crystal	space group	theory	heat of formation [eV atom⁻¹]
K2Zn2W3O12	R3	r²SCAN	-2.18